First-principles data

Electrons in orthorhombic SrPbO3 [Pnma] was studied in HSE06+SOC, where its S at carrier concentration 1e+18 cm⁻³ and T = 900 K equals -534 μV K⁻¹, its S at carrier concentration 1e+19 cm⁻³ and T = 900 K equals -338 μV K⁻¹ and its S at carrier concentration 1e+20 cm⁻³ and T = 900 K equals -157 μV K⁻¹. Mobile electrons in Ba3Zr2TiO9 [No. 164] was studied in HSE06+SOC, where its S at carrier concentration 1e+18 cm⁻³ and T = 900 K equals -743 μV K⁻¹, its S at carrier concentration 1e+19 cm⁻³ and T = 900 K equals -544 μV K⁻¹, its S at carrier concentration 1e+20 cm⁻³ and T = 900 K equals -348 μV K⁻¹ and its S at carrier concentration 1e+21 cm⁻³ and T = 900 K equals -163 μV K⁻¹. Holes in YSbSe3 [P21/m] was studied in HSE06+SOC, where its S at carrier concentration 1e+18 cm⁻³ and T = 900 K equals 611 μV K⁻¹, its S at carrier concentration 1e+19 cm⁻³ and T = 900 K equals 416 μV K⁻¹, its S at carrier concentration 1e+20 cm⁻³ and T = 900 K equals 226 μV K⁻¹ and its S at carrier concentration 1e+21 cm⁻³ and T = 900 K equals 78 μV K⁻¹. Within HSE06+SOC, holes in BaPd(SO4)2 [No. 12] (remark: The holes are so heavy that they may hop rather than move in bands, which the calculation assumes) is found to have a S at carrier concentration 1e+18 cm⁻³ and T = 900 K of 798 μV K⁻¹, a S at carrier concentration 1e+19 cm⁻³ and T = 900 K of 599 μV K⁻¹, a S at carrier concentration 1e+20 cm⁻³ and T = 900 K of 400 μV K⁻¹ and a S at carrier concentration 1e+21 cm⁻³ and T = 900 K of 196 μV K⁻¹.